Calculated properties

| crystal | symmetry | system | functional | result |
|---|---|---|---|---|
| LuCu6O8 | Fm-3m, #225 | point defect Ag_Cu, x_Ag = 16.7% | PBEsol | D(E) averaged from about 0.4 eV below to about 0.4 eV above EF 0.452 states/eV per atom |
| Y3Sc2Sb3 | P63/mcm, #193 | - | EV93 | D(E) averaged from about 0.4 eV below to about 0.4 eV above EF 0.804 states/eV per atom |
| TiMo5Al2 | R-3m, #166 | point defect Ga_Al, substitution level 1/8 | optB86b-vdW | D(E) averaged from about 0.4 eV below to about 0.4 eV above EF 1.127 states/eV per atom |
| LaPd2Sb2 | Cmme, #67 | point defect Ca_La, substitution level 1/6 | PBEsol | D(E) averaged from about 0.4 eV below to about 0.4 eV above EF 0.411 states/eV per atom |
| Hf2Ta3Mo3C8 | P1 | - | LDA | D(E) averaged from about 0.4 eV below to about 0.4 eV above EF 0.314 states/eV per atom |
| Hf2GaN | R3m | neutral Ga-on-Hf antisite (site 1 of 2), 28-atom cell | HSE03 | D(E) averaged from about 0.4 eV below to about 0.4 eV above EF 0.299 states/eV per atom |
| Sc2Hf2Ir3 | R-3m | - | r2SCAN | D(E) averaged from about 0.4 eV below to about 0.4 eV above EF 0.340 states/eV per atom |
| ScIn2Hf4N7 | C2/m | Ge substituting for In, 1 in 4 | r2SCAN+SOC | D(E) averaged from about 0.4 eV below to about 0.4 eV above EF 0.170 states/eV per atom |
| Nb2B3 | Cmcm, #63 | point defect Ni_Nb (12-fold site), x_Ni = 25% | PBEsol | D(E) averaged from about 0.4 eV below to about 0.4 eV above EF 0.377 states/eV per atom |
| MgYSc2Cu4 | R-3m, #166 | neutral point defect B_i, periodic cell with 32 atoms | HSE06 | D(E) averaged from about 0.4 eV below to about 0.4 eV above EF 0.487 states/eV per atom |
| BaYMnS4 | P21/m, #11 | - | BEEF-vdW | D(E) averaged from about 0.4 eV below to about 0.4 eV above EF 0.284 states/eV per atom; degree of spin polarisation around EF 99.76 %; max. atomic spin moment ms 3.418 μ_B |
| Ba2GaBi5 | I4mm, #107 | neutral point defect N_i, periodic cell with 32 atoms | mBEEF | D(E) averaged from about 0.4 eV below to about 0.4 eV above EF 0.457 states/eV per atom |